Calculated properties

amorphous Si3N4 surface with 4.3 F/nm² and 4.3 NH/nm², etch step H(g) → H (on the site's neighbour N), with the surface's Si-N parted (the first reaction of H• near the Si-N back bond of (*N)2SiF2; once the site has reacted with 1 HF), near the site: one N that starts bonded to Si at 1.72, Si at 1.74 and Si at 1.77 Å, 1.16 nm² cell / HSE06-D3(BJ)//r²SCAN+rVV10 (remark: this method missed its lab check on barriers; another bond may react more easily; its edge-sharing tetrahedra may be unusually reactive; one patch of a glass that a learned potential made; one site of one small amorphous model; semilocal DFT tends to lower or remove radicals' barriers; the surface is metastable, as it has a lower form) / activation barrier relative to the adsorbed reactants 0.62 eV / transition-state energy minus the sum of the isolated reactant energies 0.58 eV / E_a,rev 0.79 eV / overall reaction barrier, taken as the greatest climb from any state to one after it 0.62 eV
Ge(111) with a monolayer of H (one on each outermost Ge atom), etch step (*Ge)SiI3 + HCl(g) → *GeH + SiI3Cl(g) (HCl breaking the last Si-Ge back bond), 1.25 nm² cell / RPBE//r²SCAN+rVV10 (remark: r2SCAN+rVV10 missed its lab check on barriers) / activation barrier relative to the adsorbed reactants 1.97 eV / transition-state energy minus the sum of the isolated reactant energies 2.02 eV / reverse barrier from the adsorbed products 2.73 eV / largest forward energy span between any two states of the reaction profile, including desorption 2.02 eV
α-cristobalite SiO2(101) slab with 4.9 single Si–OH groups per square nanometer of surface, reaction O-H* + SiCl4 + pyridine → O-SiCl3* + pyridine·HCl (first ligand exchange), 1.63 nm² cell / rev-vdW-DF2//r²SCAN+rVV10 (remark: r2SCAN+rVV10 missed its lab check on barriers) / energy barrier relative to the adsorbed reactants 0.64 eV / energy of the activated complex with the isolated reactants taken as zero -0.68 eV / reverse barrier from the adsorbed products 1.26 eV / maximum rise in energy from any state to a later one on the full reaction and desorption profile 1.17 eV
(100) silicon with a 2×1 dimer reconstruction and every dimer atom singly Br-terminated, etch step (*Si)2SiBr2 + HF(g) → (*Si)SiBr2F + *SiH (HF breaking the Si-Si back bond; once the site has reacted with 1 Br2), 1.18 nm² cell / HSE06-D3(BJ)//r²SCAN+rVV10 (remark: r2SCAN+rVV10 missed its lab check on barriers; includes the strain of a crowded layer; one ligand starts as a bridge to another atom) / activation barrier relative to the adsorbed reactants 1.91 eV / transition-state energy minus the sum of the isolated reactant energies 1.72 eV / E_a,rev 2.25 eV